DFT results

Within r2SCAN+rVV10, Sn_3/β-Si$_{3}$N$_{4}$(0001) (bare surface) (lowest heaped or upright form) (remark: the program warned about an electronic state; the surface is metastable, as it has a lower form) is found to have a shortest Sn-Sn internuclear distance in the cluster of 2.92 angstrom, a shortest distance to a surface N atom of 2.15 angstrom, an overall charge state of the cluster from Bader charge analysis of 1.39 e, a m$_{s}$ of the cluster (Hirshfeld, net) of 0.0 Bohr magnetons and a cluster–support adhesion energy, E$_{adh}$ (gas-phase cluster fixed in the adsorbed geometry as reference, positive for binding) of 5.53 eV.